1. vacancy-ordered double perovskite Rb₂PdBr₆(110) surface, top layer 2 Br, then Rb₂PdBr₂, from the bulk band edges: r²SCAN+rVV10 E_vac − E_CBM 6.2 eV
2. triclinic C₅H₅CoN₅O₃(001) surface [P1̄], top layer H, then HO, from the bulk band edges: HSE06 hybrid DFT E_vac − E_CBM 3.2 eV